Simulation summary

formula; space group; case; theory; remark; result
Co_i in amorphous Zn₂SiO₄; -; q = +2, mean over supercells; r2SCAN+rVV10 on r2SCAN geometries; "not checked against measurements; a learned potential made the glass"; barrier to diffuse 10 Å from its lowest-energy site 1.83 eV
gaseous SbCl3(py)⁺; -; doublet, cation of: trichloro(pyridine)antimony; ωB97X-D3(BJ); -; max. bond angle Cl-Sb-N 95 °
wurtzite beryllium oxide; #186; F_{O} defect, spin-polarized, total moment 0 μB at charge state -1 and 1 μB at charge state -2; HSE06; "one charge is never the lowest (negative U); such energies were too low in their lab check"; "vertical defect-to-conduction-band transition energy, initial charge -2 2.11 eV; vertical emission energy for recombination of a valence band hole with the defect in charge state -2 7.46 eV"
Br at the Mo Σ3 (112) symmetric tilt GB with [11̄0] tilt axis (bcc); -; areal solute density 1/0.73 nm⁻²; r2SCAN; only its sign was checked against measurements; "Rice-Wang ΔW_sep per solute, no solute migration to a better surface site after cleavage (< 0 embrittling) -5.05 eV; areal change in separation energy caused by the solute, with no solute rearrangement to other sites on the fracture surface -1.11 J m-2"
amorphous InGaZnO4 with 6.9 OH per nm²; -; "band of the Al-O stretch of O bonded to Al, In and Zn (mixed with the Zn-O stretch of O bonded to Al, In and Zn; the higher in wavenumber of 2 such; one mode per cell) at the reacting site after the step O-H* + O-AlCl2* → (O)2AlCl* + HCl (earlier: AlCl3 monomer binds at O-H and loses Cl as HCl), 1.2 nm² cell"; r2SCAN+rVV10; "such values missed their lab check in r2SCAN+rVV10; one small patch, and a learned potential made the glass; other bonds also changed, which the equation doesn't show; the product may have lower forms"; "harmonic frequency 659 cm^-1; harmonic vibrational frequency upon H-to-D isotopic substitution 661 cm^-1"
oxygen-vacancy–hydrogen complex near the interface of an amorphous ZrO₂ film on amorphous Al₂O₃; -; 0.1 angstroms inside the Al₂O₃ (amorphous) from interface 1; r2SCAN; "one site in one model; a metastable level in HSE06; the passivant doesn't stay bonded at the defect; the defect moves or rebonds away from this site; a nearby site is lower; a lower state of another sort isn't counted; includes a wider rearrangement of the stack; the same calculation in HSE06 missed its lab check"; E_t − E_v (+2/+1), a-ZrO₂ 1.95 eV
the gas-phase dissociative electron attachment e⁻ + Hf(SiH3)(NMe2)3 → Hf(NMe2)3 + SiH3⁻; -; -; B2GP-PLYP-D3(BJ)//ωB97X-D3(BJ); not checked against measurements; 0 K thermochemical threshold energy 1.94 eV
interstitial O near the interface of monoclinic HfO2(001) on amorphous SiO2; -; 0.1 Å into the amorphous SiO2 from interface 2, bonded to 2 Si at charge 0, bonded to 2 Si at charge -2; HISS; "one site in one model; a metastable level in HSE06; the defect moves or rebonds away from this site; its depth differs with its charge; the same calculation in HSE06 missed its lab check"; trap energy above the monoclinic HfO₂ valence band, 0/-1 transition 2.71 eV
clean (0001) surface of β-Si₃N₄; -; "F atom (bonded to Si of the surface; F-surface Si 1.58 Å; one of 2 alike) of the adsorbed product of the step WF5* → WF4* + F* (earlier: WF6 dissociates at its bond to F), coverage = 0.67/nm2"; r2SCAN ΔSCF on r2SCAN+rVV10 geometries; "not checked against measurements; the surface is metastable, as it has a lower form; the product may have lower forms"; "F 1s core-level shift (CLS) from the line of F bound to W in gas-phase WF₆ -1.81 eV; initial-state component of the F 1s binding energy shift with respect to F bound to W in gaseous WF₆ -1.14 eV; core-hole screening part of the F 1s CLS relative to F bonded to W in an isolated WF₆ molecule -0.67 eV"
alpha-quartz silica; -; Naᵢ-S_{O} associate, charge 0, spin 1/2, about C1 symmetry, nucleus: O with 2 Si at 1.59 to 1.69 Å, 1.69 Å from the atom with the most spin; HSE06; -; "¹⁷O principal hyperfine coupling constant (smallest in magnitude) -143 MHz; oxygen-17 hyperfine interaction tensor eigenvalue with the middle absolute value -144 MHz; ¹⁷O HFC principal value A_ii (greatest in magnitude) -179 MHz; core contribution to the ¹⁷O Fermi contact term 6.60 MHz"
OH adsorbed on GaAs(100)-(2×2), ending in As dimers with one H each; -; coverage 0.78 per nm², reacted: OH2 (with H from the surface, unbound); HSE06-D3//r2SCAN+rVV10; "not checked against measurements; other products may be lower"; ΔE_ads, reactive, from the gas phase (exothermic < 0) -2.45 eV
an O vacancy with added S near the interface of amorphous SiO2 on amorphous InGaZnO4 (model 2); -; 0.4 Å into the amorphous SiO2 from interface 1; HSE06; "one site in one model; the defect moves or rebonds away from this site"; Q(S) from IAO analysis, charge state +2 0.03 e
HfN; Fm-3m; Ir on Hf's site; PBEsol on r2SCAN geometries; not checked against measurements; solution energy of Ir relative to bulk Ir and bulk Hf 5.43 eV
ferroelectric LiTaO3; R3c; Bi on Ta's site; r2SCAN with HSE06 band edges; a further charge may be stable; "highest thermodynamically stable charge state 0.00 e; lowest stable charge state -2 e"
reaction Rh(CH2CHCHCH2)(Cp)* + O* → Rh(CH2CHCHCH)(Cp)* + OH* on Rh(111) precovered with 10.2 O per nm²; -; surface cell area 1.57 nm²; RPBE//rev-vdW-DF2; "an adsorbate's ring lies on the surface, and has nearly left its metal; only an estimate, as no saddle converged; the top lies below the separated reactants or products"; reaction barrier referenced to the separately adsorbed reactants -0.21 eV
diamond cubic silicon; -; Fᵢ-Pt_{Si} associate, μ_tot(q = +1) = 0 μB, μ_tot(q = 0) = 1 μB, q = +1 in a metastable atomic configuration; r2SCAN; such values missed their lab check; "0 K emission peak width (FWHM) for capture of a CBM electron by the +1 charge state 0.10 eV; free-to-bound emission linewidth at 0 K (hole capture in charge state 0) 0.10 eV"